First-principles data

According to G0W0 from r2SCAN, tetragonal CaBi₂Ta₂O₉ (space group No. 139) (start: r²SCAN, carriers: holes) has a G₀W₀ quasiparticle hole mass in the direction of smallest mass of 2.23 m₀, a hole mass m_h at the G_0W_0 level (max. over directions) of 15.88 m₀, an assured hole DOS mass m_dh from single-shot GW of 4.46 m₀, a hole complexity factor (G0W0) of 5.2 and an assured N_v*K* for holes from single-shot GW of 1.3.